Task: estimate the r2SCAN meta-GGA result for KNa7Ba4Mg4(PO4)8 (P1, No. 1).
Answer: bulk modulus 83 GPa

Task: estimate the r2SCAN meta-GGA result for IrCd4 (Im-3m).
Answer: bulk modulus 78 GPa